First-principles data

Crystal  Space group  Case  Method  Remark  Result
Si40O40N18C10H14 model of amorphous SiOCN with 11 at.% hydrogen  -  reaction Si-O + H2S → Si-SH + H-O of one molecule with one Si-O bond, one typical scissile bond of 1.61 Å, first coordination shell of the attacked Si: 2 O, 1 N, 1 C, of the leaving O: 2 Si subtending 152°  transition-state theory on r2SCAN+rVV10  not checked against measurements; the glass is a bond-switching model; the attacked bond doesn't fully break; no tunnelling or back reaction  common logarithm of the preexponential factor A in s⁻¹ (T = 25 °C, zero-point contribution included) 12.2; decadic logarithm of the rate coefficient in s⁻¹ for a molecule in the site neighbouring the bond at 400 °C -2.2; log10 of the rate in s⁻¹, normalized per bond, at the equilibrium gas loading for 1 bar and 400 °C -14.2; common logarithm of the preexponential factor A in s⁻¹ (T = 400 °C, zero-point contribution included) 12.4; decadic logarithm of the rate coefficient in s⁻¹ for a molecule in the site neighbouring the bond at 900 °C 4.1; log10 of the rate in s⁻¹, normalized per bond, at the equilibrium gas loading for 1 bar and 900 °C -6.0
hexagonal GaN  -  Mn_Ga–S_N pair, global-minimum configuration found for each charge state  DFT-r2SCAN  not checked against measurements  relaxation volume in charge state 0 15.2 Å^3; dE_f/dε for biaxial strain in the (001) plane, tension positive, q = 0 -270 meV/%; lowest slope of formation energy vs. tensile strain among defect orientations, uniaxial stress along [100], charge 0 -105 meV/%; dE_f/dε for uniaxial stress ∥ [100] (ε > 0 in tension, q = 0, max. over orientations) -85 meV/%
the transition state of the gas-phase ligand exchange TiHBr3 + SiH4 → TiH2Br2 + SiH3Br  -  singlet path  ωB97X-D3(BJ)  -  d(Si–Br) of the forming bond 2.52 angstrom; Mayer bond order between the bond-forming Si and Br atoms 0.59
interstitial carbon close to the interface of SiO2 with the (1-100) face of 4H-SiC  -  bonded to 1 C + 2 Si at q = +2 and to 4 Si at q = -2, 4H-SiC, 6.2 Å from interface 2  HISS  one site in one model; the defect moves or rebonds away from this site; its depth differs with its charge; the same calculation in HSE06 missed its lab check  trap energy ET − EV for the -1/-2 transition, with EV of 4H-SiC 3.28 eV
Si-I  -  Pt_Si–Se_Si pair, global-minimum configuration found for each charge state  DFT-HSE06  the spin is unsure  thermodynamic transition level ε(+1/0) relative to the valence band maximum at a hydrostatic volumetric strain of -1.5% 0.708 eV; thermodynamic transition level ε(+1/0) relative to the valence band maximum at a hydrostatic volumetric strain of +1.5% 0.719 eV; (+1/0) transition level above the valence band maximum under -2% biaxial (001) in-plane strain, for the lowest-energy orientation 0.551 eV; (+1/0) transition level above the valence band maximum under +2% biaxial (001) in-plane strain, for the lowest-energy orientation 0.474 eV; (+1/0) charge transition level above the VBM at -1% strain under uniaxial stress along [110], most favorable defect orientation 0.604 eV; (+1/0) charge transition level above the VBM at +1% strain under uniaxial stress along [110], most favorable defect orientation 0.678 eV
bare CoSi2(111), ending in a Si-Co-Si trilayer  -  recoil ejection of Si from the surface, kick along the outward normal to the Si atom, which has 3 Si-Si and 3 Si-Co bonds to the surface and is outermost, 1.10 nm² cell at 0 K  r2SCAN molecular dynamics  not checked against measurements; from the kinematics of one elastic head-on hit from behind, so not a sputtering threshold  minimum He ion energy needed to transfer the threshold recoil energy 15.6 eV; minimum Ne ion energy needed to transfer the threshold recoil energy 6.98 eV; minimum Ar ion energy needed to transfer the threshold recoil energy 7.01 eV; minimum Kr ion energy needed to transfer the threshold recoil energy 9.04 eV; minimum Xe ion energy needed to transfer the threshold recoil energy 11.7 eV; electron energy at which the maximum energy transfer T_max equals the threshold recoil energy 80.6 keV
a-GeSe  -  reaction Ge-Se + HCl → Ge-Cl + H-Se of one molecule with one Ge-Se bond, one scissile bond of 2.55 Å selected for a low-lying transition state, with 2 Se around the target Ge and 2 Ge around the leaving Se, whose other bond is at 107° to it  PBE0-D3(BJ) on r2SCAN+rVV10 geometries  barely checked against measurements; a learned potential made the glass; probably about 0.2 eV too low, to judge by coupled cluster on molecules; the attacked bond doesn't fully break  barrier height ΔE‡ relative to the infinitely separated molecule and glass 0.29 eV; Ea (from the molecule's lowest state next to the bond) 0.24 eV
an isolated pair of neutral Os and Tl atoms  -  lowest electronic state found, the interaction energy over the bare nuclei's repulsion  scalar-relativistic r2SCAN  not checked against measurements  interatomic screening function at 0.45 Å separation 0.0409; interatomic screening function at 0.5 Å separation 0.0315; interatomic screening function at 0.6 Å separation 0.0196; interatomic screening function at 0.7 Å separation 0.0127; interatomic screening function at 0.8 Å separation 0.00849; interatomic screening function at 0.9 Å separation 0.00575
non-crystalline Ga-Zn oxide of metal composition Ga:Zn = 1:2  -  hydroxyl's O at interstitial H (charge +1)  DFT-r2SCAN  such values missed their lab check; a learned potential made the glass; most sites include a lasting rearrangement of the glass  average of abs(C_Q) for oxygen-17 over the 3 sites where it is bound to 2 Zn 6.58 MHz; average of abs(C_Q) for oxygen-17 over the 9 sites where it is bound to 3 Zn 5.40 MHz
reaction AlH3(N(CH3)3)* → AlH2(N(CH3)3)* + H* on Mo(110) precovered with 2.3 (Cp) per nm²  -  cell cross-section 1.75 nm^2  r2SCAN+rVV10//rev-vdW-DF2  the same calculation in rev-vdW-DF2 missed its lab check on clean surfaces' barriers; the clean surface's cell may differ in width  ΔETS relative to the clean surface (gas-phase reference for both) 0.34 eV
AlTa2C  No. 194  silver diffusing by the vacancy mechanism, occupying the Al lattice site, associated with a missing Al atom  RPBE on r2SCAN geometries  the same calculation in r2SCAN missed its lab check  Q at fixed vacancy concentration 0.74 eV
amorphous indium gallium zinc oxide with an atomic ratio of In:Ga:Zn = 2:1:3  -  O atom (bonded to 3 In and 2 Zn; 2.71 Å from the defect) at an O vacancy (charge 0; the missing O was bonded to 1 In and 3 Zn; nearest metals In at 1.4 Å, Zn at 1.9 Å, Zn at 2.0 Å, Zn at 2.2 Å and Zn at 3.2 Å)  DFT-r2SCAN  not checked against measurements; a learned potential made the glass; with the core hole its sign may differ  initial-state oxygen 1s core-electron binding energy minus its mean value in the film without defects -0.08 eV; initial-state O 1s core-level shift (CLS) from the same atom's binding energy in the pristine structure 0.32 eV
am-HfO2 with a surface OH concentration of 6.7 per nm²  -  surface Hf atom (bonded to 6 O, and to O of the adsorbate; 3.1 Å below the adsorbate-free surface's top heavy atom) beside intact adsorbed SOCl2, areal coverage of 0.84 per square nanometer  r2SCAN ΔSCF on r2SCAN+rVV10 geometries  its lab check passed, but had no case like this; one small patch, and a learned potential made the glass; its calibration, in a metal, may not carry over; at best metastable, as a reacted form is lower; less sure for a transition metal in a compound  Hf 4f7/2 BE (vs. E_vac of the adsorbate-free surface, one-point calibration to experiment) 20.94 eV
O2(ads) → 2 O(ads) on acac-covered Ir(111) (3.1 ligands nm⁻²)  -  1.61 nm² cell, acac: acetylacetonate  harmonic transition-state theory on RPBE//rev-vdW-DF2  the layer rearranges into a lower form than its reference; the layer has a lower arrangement that the search missed; counts from the reactant's rearranged layer; the search may have missed a lower arrangement of the layer  log₁₀(k_−1/s⁻¹), reverse step, per site with θ = 1 for each reacting adsorbate, T = 300 °C -6.4
amorphous indium gallium zinc oxide with an atomic ratio of In:Ga:Zn = 3:2:1  -  O atom (bonded to 3 In and 1 Ga; 2.83 Å from the defect) at an O vacancy holding one H (charge +1; as H on metal; the missing O was bonded to 2 In and 1 Ga; nearest metals Ga at 1.8 Å, In at 2.2 Å, In at 2.3 Å, In at 3.6 Å and Ga at 3.7 Å)  LAK on r2SCAN geometries  such values missed their lab check; a learned potential made the glass  ¹⁷O quadrupolar coupling constant C_Q -2.39 MHz
4H-SiC  -  P_Si–V_Si pair, Si_h–Si_k site pair, M(q = -1) = 2 μ_B, M(q = -2) = 1 μ_B  DFT-HSE06  such values missed their lab check  emission FWHM at 0 K for hole capture in charge state -2 0.38 eV
wurtzite AlN  -  Si_Al–N_i pair, charge +1, spin 1/2, about Cs symmetry, nucleus: Al with 4 N at 1.87 to 1.88 Å, 3.7 Å from the atom with the most spin, mean of 2 alike  DFT-HSE06  -  quadrupole coupling constant CQ(²⁷Al) 2.56 MHz; asymmetry of the EFG tensor 0.64; spin density integrated over the atom's Voronoi cell 0.001 electrons; p-projected spin magnetization within the atom's PAW sphere 0.001 electrons
SiH3SiH2SiH2 adsorbed on Si-terminated IrSi(011) (axes b < a < c) precovered with 8.9 Cl per nm²  -  1.57 nm² cell  rev-vdW-DF2  -  minimum adsorbate–surface Si–Ir distance 2.39 angstrom; minimum adsorbate–surface H–Ir distance 1.71 angstrom; maximum Si–H bond distance in the adsorbate 1.75 angstrom; max. Si-Si bond length (adsorbate) 2.37 angstrom
a-GeS2  -  one Xe atom, at the bottleneck in one periodic cell, closest contact 3.21 Å between Xe of the gas and S of the glass, opening centred 2.39 Å from the nearest atom of the undisturbed structure  r2SCAN on r2SCAN+rVV10 geometries  not checked against measurements; a learned potential made the glass; the top is approximate, as no saddle converged  ETS − E_gas for permeation (TS: highest point of the easiest path through the glass, gas: free-gas reference state) 1.30 eV; diffusion barrier (highest point on the lowest-barrier path through the glass, relative to the lowest-energy site) 1.42 eV
HfS2-supported HfSSe layer (S-Hf-Se upward) in AbC CaB registry  -  stacking sequence read from the bottom up, capital letters denote anions, lattice-matched by strain  HSE06-D3(BJ) on r2SCAN+rVV10 geometries  not checked against measurements; sensitive to the layer spacing, which this method didn't relax  energy difference ΔE from the AbC AbC configuration 113.92 meV per unit cell
dissociation of adsorbed Si2H6 into adsorbed SiH3SiH2 and H on the I-covered, Si-terminated Mo3Si(110) surface (5.9 I nm⁻²)  -  cell cross-section 1.35 nm^2  harmonic transition-state theory on rev-vdW-DF2  this method missed its lab check on clean surfaces' barriers; getting through the layer probably has a higher barrier  log₁₀(k_−1/s⁻¹), reverse step, per site with θ = 1 for each reacting adsorbate, T = 300 °C 10.5; log10 of the unblocked reaction probability per gas-surface encounter at 300 °C (no blocking by the layer) -5.4
Si-site-doped SiGe (F-43m) with 7.3×10²⁰ Cd atoms per cm³ (3.12% of that sublattice)  -  ordered alloy at its undoped r2SCAN lattice constants, regularly spaced neutral dopants with local -43m symmetry  DFT-r2SCAN  not checked against measurements  mean radius R1 of the first coordination shell of Cd 2.543 angstrom; shift of Cd away from its nominal lattice site 0.00 angstrom; mean nearest-neighbour distance at the substitution site in the pristine host 2.402 angstrom
additional Bi atom in porous low-k organosilicate (SiCOH) containing two CH3 groups for every three Si  -  charge 0 e, most stable site in each amorphous cell, cell-averaged  HSE06 on r2SCAN geometries  not checked against measurements; the glass is a bond-switching model  E_sol vs. isolated Bi atom 0.01 eV
OH-terminated β-Ga2O3(010) with 5.8 terminal and 5.8 bridging hydroxyls per nm²  -  Ga atom (in C2H6GaO; bonded to O and C, and to 2 O of the surface) of the adsorbed product of the step O-GaEt2* + H2O → O-GaEt(OH)* + C2H6 (earlier: GaEt3 binds at O-H and loses Et as C2H6), areal coverage of 0.73 per square nanometer  PBEsol ΔSCF on r2SCAN+rVV10 geometries  its lab check passed, but had no case like this; its calibration, in a metal, may not carry over; the product may have lower forms  Ga 2p3/2 BE (vs. E_vac of the adsorbate-free surface, one-point calibration to experiment) 1122.63 eV
clean, unpassivated diamond(100) (2 × 1) with non-buckled dimers  -  etch step CF4(g) → CF3 (on 1 C) + F (on 1 C) (CF4 breaking its C-F bond), supercell cross-section 1.01 nm²  transition-state theory on HSE06-D3(BJ)//r2SCAN+rVV10  not checked against measurements; r2SCAN+rVV10's magnetism here may be an artefact  log10 of the reaction rate per free site in s⁻¹ from the gas phase at 1 Torr and 25 °C -33.8; log10 of the reaction rate per free site in s⁻¹ from the gas phase at 1 Torr and 250 °C -17.8; log10 of the reaction rate per free site in s⁻¹ from the gas phase at 1 Torr and 600 °C -9.1; log10 of the rate constant in s⁻¹ for reaction from the adsorbed state at 25 °C -25.3
clean Si(001)-2×1, strained by −3.0% in its plane  -  neutral Sb atom on Si's site, 2.22 nm² cell  HSE06-D3(BJ)//r2SCAN+rVV10  r2SCAN+rVV10 missed its lab check; its electronic state is in doubt; may include the trapping of the dopant's carrier  segregation energy to the 6th atomic layer from the 9th (negative = energetically favored) -0.13 eV
amorphous indium gallium zinc oxide with an atomic ratio of In:Ga:Zn = 1:4:1  -  O atom (neighbours Ga at 1.77 Å (which has 4 O), Zn at 1.89 Å (3 O), Zn at 1.97 Å (4 O); 2.94 Å from the defect) at an O vacancy (charge +2; the missing O was bonded to 3 Ga; nearest metals Ga at 2.3 Å, Ga at 2.3 Å, Ga at 2.9 Å, Zn at 3.0 Å and Ga at 3.0 Å)  DFT-r2SCAN  not checked against measurements; a learned potential made the glass; includes a lasting rearrangement of the glass; without the cell's charged background, about 0.2 eV higher per unit of positive charge; with the core hole its sign may differ  initial-state oxygen 1s core-electron binding energy minus its mean value in the film without defects 0.21 eV; initial-state O 1s core-level shift (CLS) from the same atom's binding energy in the pristine structure 0.61 eV
α-Ga2O3 (R-3c) doped with Ti on 3.12% of the Ga sites (1.3×10²¹ cm⁻³)  -  neutral dopants repeated periodically, r2SCAN lattice constants of the undoped host, site symmetry 1, SOC neglected  LAK on r2SCAN geometries  not checked against measurements; another form is close in energy, and other methods may prefer it; one dopant per cell can't show mixed charge states  number of free carriers per dopant atom in the host bands 0.00
W-terminated WC(0001) surface, free of adsorbates  -  etch step CH3Cl(g) → CH3 (on 3 W) + Cl (on 3 W) (CH3Cl breaking its C-Cl bond), 0.88 nm^2 surface supercell  r2SCAN+rVV10  not checked against measurements  activation barrier relative to the adsorbed state 0.26 eV; TS energy relative to separated reactants -0.47 eV; barrier height for the reverse reaction 3.57 eV
bare Ru(0001)  -  band of the in-plane vibration of H bonded to three Ru (the higher in wavenumber of 2 such; one mode per cell) at the reacting site after the step OMe* → H2C=O* + H* (earlier: OMe is adsorbed alone), 1.0 nm² cell  rev-vdW-DF2  not checked against measurements; the product may have lower forms  IR intensity per cell with the field normal to the surface 0.2 km/mol
near-surface F out-diffusion in Rh(110)  -  F areal density 1.6 nm⁻², from the energetically preferred site 2.15–4.3 Å below the surface to that in the top 2.15 Å  r2SCAN+rVV10 on rescaled rev-vdW-DF2 geometries  not checked against measurements  overall activation barrier Ea (not ZPE-corrected) 0.06 eV
α-cristobalite SiO2(101) slab with 4.9 single Si–OH groups per square nanometer of surface  -  reaction O-H* + Ti(C5Me5)(OMe)3 → O-Ti(OMe)3* + C5Me5H (first ligand exchange), slab area 1.63 nm² per cell  RPBE//r2SCAN+rVV10  not checked against measurements  reactant Ead (negative for exothermic adsorption) 0.00 eV; net energy change from isolated reactants to isolated products -0.78 eV; ΔE from infinitely separated reactants to infinitely separated products for the best of the sites tested -0.63 eV; pre-desorption reaction energy E_rxn (vs. separated reactants) 0.89 eV; gaseous product desorption energy -1.67 eV